An O atom (bonded to 2 In and 2 Zn at 1.95 to 2.21 Å) in low-density amorphous structure of InGaZnO₄ at 5.53 grams per cubic centimetre (non-defective cell, melt-quench realization 6) was studied in HSE06 on r2SCAN geometries (remark: such values missed their lab check; a learned potential made the glass), where its ¹⁷O quadrupolar coupling constant C_Q equals 1.80 MHz.